Calculated properties

tetragonal Cs1 Sc1 Te2 Th1 Y1 [P4mm] was studied in DFT (r2SCAN), where its theoretical density equals 6.49 g cm⁻³, its energy above the convex hull of competing phases equals 119 meV/atom, its E_coh per atom equals 4.21 eV per atom and its electronic DOS g(EF) equals 0.62 per eV per atom.
monoclinic B4 Ba1 H1 N5 [P21/c] was studied in DFT (r2SCAN), where its theoretical density equals 2.94 g cm⁻³, its energy above the convex hull of competing phases equals 26 meV/atom and its E_coh per atom equals 6.03 eV per atom.
rhombohedral Ba1 Ca1 H6 Mg1 [R3] was studied in DFT (r2SCAN), where its E_form equals -0.43 eV per atom.
an orthorhombic C6 Cs3 Rb2(010) slab [C2221] was studied in r²SCAN+rVV10, where its E_surf equals 0.11 J/m2.
a tetragonal Ca5 Ga6 O24 V4(101) slab [I4122] was studied in DFT (r2SCAN) (remark: may be polar), where its E_surf equals 1.43 J/m2.
Within hybrid DFT (HSE06), orthorhombic silicon mononitride [Cmc21] is found to have an E_form of -0.90 eV per atom.
rhombohedral Fe2 O12 W3 [R-3] was studied in r²SCAN+U, where its theoretical density equals 4.80 g cm⁻³ and its energy above the convex hull of competing phases equals 44 meV/atom. In the lab, Fe2 O12 W3 (tetragonal) shows a density of 7150 kg/m³.
monoclinic Cd1 Ga1 Li1 Mg1 O4 [Pc] was studied in hybrid DFT (HSE06), where its calculated energy band gap equals 3.83 eV.